Simulation summary

O vacancy with added H near the amorphous HfO2/amorphous InGaZnO4 interface, 1.1 Å into the a-HfO2 from interface 1 by DFT-HSE06 (remark: one site in one model; a metastable level; the passivant doesn't stay bonded at the defect; includes a wider rearrangement of the stack; its depth differs with its charge; this method missed its lab check) -> ε(+2/+1) − E_VBM, a-InGaZnO4 1.68 eV
O vacancy in the vicinity of the a-InGaZnO4/a-SiO2 interface, 0.3 Å into the a-SiO2 from interface 1 by TASK (remark: one site in one model; a metastable level in HSE06; the same calculation in HSE06 missed its lab check) -> ε(+1/0) − E_VBM, a-InGaZnO4 1.57 eV
vacant O site with 2 N occupying 2 adjacent O sites, near the amorphous Al2O3/amorphous InGaZnO4 interface, 1.2 Å into the a-Al2O3 from interface 1 by TASK (remark: one site in one model; a metastable level in HSE06; the glass itself may hold the carrier; includes a wider rearrangement of the stack; the same calculation in HSE06 missed its lab check) -> ε(+1/0) − E_VBM, a-InGaZnO4 0.41 eV